Q: What does PBEsol ΔSCF on r2SCAN+rVV10 geometries give for a C atom (in C5H7O2; bonded to 3 H and C; one of 2 alike) of reacted acetylacetone (enol) (split into C5H7O2 (on Hf) and H (on O)) on hydroxyl-covered monoclinic HfO2(-111) with OH densities of 2.3 nm⁻² (terminal) and 2.3 nm⁻² (bridging) (coverage 0.76 per nm²) (remark: not checked against measurements; other products may be lower)?
A: The C 1s CLS (zero at C attached to 3 H and C in gas-phase acacH, with a heavy-atom bond length of 1.50 Å) is -0.57 eV.